Calculated properties

PBEsol gives Lu2SnC (R-3m) a magnetic moment of 0.00 μ_B/atom.
r2SCAN+U predicts that BiMnSnO5 (Pbam) has a magnetic moment of 0.00 μ_B/atom.
r2SCAN predicts that LiLaMg2 (Fm-3m) has a magnetic moment of 0.00 μ_B/atom.
optB88-vdW gives Sr2Sn (Pnma) a magnetic moment of 0.00 μ_B/atom.
r2SCAN predicts that Cr3Mo8N12 (P-31m) has a magnetic moment of 0.00 μ_B/atom.
r2SCAN+rVV10 gives FrPbF3 (R3m) a magnetic moment of 0.00 μ_B/atom.
HSE06+D3 predicts that Mg2As2Te2S3 (P-3m1) has a magnetic moment of 0.00 μ_B/atom.
r2SCAN+U gives LaCuO2 (P63/mmc) a magnetic moment of 0.00 μ_B/atom.
r2SCAN gives CaHg2 (P6/mmm) a magnetic moment of 0.00 μ_B/atom.
HSE06 predicts that Ag2ZnPtO4 (P2/m) has a magnetic moment of 0.00 μ_B/atom.
r2SCAN+rVV10 gives KSbSe2 (Cc) a magnetic moment of 0.00 μ_B/atom.
r2SCAN predicts that NaCa3Gd4Ti3Ta4NbO28 (P1) has a magnetic moment of 0.00 μ_B/atom.
r2SCAN predicts that BaRu2O8 (C2/m) (remark: the magnetic order is undecided) has a magnetic moment of 0.18 μ_B/atom.
r2SCAN predicts that OsIr7Al8 (Pm-3m) has a magnetic moment of 0.00 μ_B/atom.
r2SCAN gives Hf2CPo (P6_3/mmc) a magnetic moment of 0.00 μ_B/atom.
r2SCAN+D4 gives Sc2HfC2 (P-3m1) (remark: the magnetic order is undecided) a magnetic moment of 0.07 μ_B/atom.
r2SCAN predicts that Li2Ti3Pd2AuIn3 (I-4m2) has a magnetic moment of 0.00 μ_B/atom.
r2SCANh predicts that ScP (F-43m) has a magnetic moment of 0.00 μ_B/atom.
r2SCAN predicts that PdGe2 (Fm-3m) has a magnetic moment of 0.00 μ_B/atom.
r2SCAN predicts that MgAl2GeAs4 (I-4) has a magnetic moment of 0.00 μ_B/atom.
r2SCAN+U gives Sr2CuNiO4 (Amm2) a magnetic moment of 0.00 μ_B/atom.
HSE06 predicts that CuHgZnAlSe4 (I-4) has a magnetic moment of 0.00 μ_B/atom.
r2SCAN gives HfSnO4 (P-42_1m) a magnetic moment of 0.00 μ_B/atom.
HSE06 gives Cs5CuNi2Al2O10 (P1) (remark: the magnetic order is undecided) a magnetic moment of 0.00 μ_B/atom.